Compound	System	Theory	Remark	Result
amorphous InGaO_x (In/Ga = 1/5)	O atom (bonded to 1 In and 2 Ga at 1.82 to 2.22 Å), defect-free quenched configuration #2	LAK on r2SCAN geometries	such values missed their lab check; a learned potential made the glass	nuclear quadrupole coupling constant C_Q of ¹⁷O 4.82 MHz
In-Ga-Zn oxide (amorphous, 3:1:2 metal atomic ratio)	O atom (bonded to 3 In and 1 Ga; 2.44 Å from the defect) at interstitial H (charge -1; as H on metal; nearest metals Ga at 1.7 Å, In at 1.9 Å, Zn at 2.2 Å, Ga at 3.0 Å and In at 3.4 Å)	r2SCAN	such values missed their lab check; a learned potential made the glass; the structure isn't a minimum in HSE06; usually not the lowest form at this charge	nuclear quadrupole coupling constant C_Q of ¹⁷O -1.70 MHz; EFG asymmetry parameter η 0.32
In-Ga-Zn oxide (amorphous, 4:2:3 metal atomic ratio)	O atom (neighbours Zn at 2.00 Å (which has 5 O), In at 2.11 Å (5 O), In at 2.12 Å (5 O), Ga at 2.15 Å (4 O); 2.66 Å from the defect) at an O vacancy holding one H (charge +1; as H on metal; the missing O was bonded to 2 In and 1 Ga; nearest metals Ga at 1.7 Å, In at 2.2 Å, In at 2.3 Å, Zn at 2.7 Å and Zn at 3.5 Å)	r2SCAN	such values missed their lab check; a learned potential made the glass	nuclear quadrupole coupling constant C_Q of ¹⁷O -2.81 MHz; EFG asymmetry parameter η 0.70
amorphous In-Ga-Zn oxide (In:Ga:Zn = 1:3:6)	O atom (bonded to 1 Ga and 3 Zn at 1.84 to 2.26 Å), defect-free, quenched sample 1	r2SCAN	such values missed their lab check; a learned potential made the glass; the sign means little, as η is near 1	nuclear quadrupole coupling constant C_Q of ¹⁷O 4.01 MHz; EFG asymmetry parameter η 0.90